Simulation summary

Task: estimate the DFT-HSE06 result for Al₃BN₅Sc (Cm).
Answer: ΔH_f -1.29 eV atom⁻¹

Q: What does DFT-HSE06 give for TaGe (F-43m)?
A: The ΔH_f is 1.07 eV atom⁻¹.